When the aqueous cleavage of the Si-O bond of SiF3-OSO2OH (a cluster model of SiO2 in sulfuric acid) by HF (3 further explicit waters, etchant at 1 mol/L, associative path) is calculated with ωB97M-V/C-PCM//B3LYP-D4 (remark: this method missed its lab check), the Gibbs energy of the intermediate relative to the separated reactants (adduct, 25 °C) is -44.0 kJ/mol and the Gibbs energy of the product complex relative to the separated reactants (25 °C) is -35.6 kJ/mol.

When the reaction SiH2(SiH3)-SiH3 + F⁻ (Si-Si cleavage, aqueous, Si cluster model) (no further explicit waters, etchant at 1 mol/L, associative path) is calculated with ωB97M-V/C-PCM//B3LYP-D4 (remark: this method missed its lab check; with so few waters the separated reactants lie too high, so the etchant seems too reactive), the Gibbs energy of the intermediate relative to the separated reactants (adduct, 25 °C) is -28.7 kJ/mol and the Gibbs energy of the product complex relative to the separated reactants (25 °C) is 14.7 kJ/mol.

We ran DLPNO-CCSD(T)/CBS//B3LYP-D4 plus ωB97M-V/SMD solvation on F⁻-mediated splitting of Si(OSiH3)2F-OSiH3 (SiO2 model cluster) at its Si–O bond under aqueous conditions (3 further explicit waters, etchant at 1 mol/L, associative path) (remark: this method missed its lab check) and found that its Gibbs energy of the intermediate relative to the separated reactants (adduct, 25 °C) is 9.0 kJ/mol.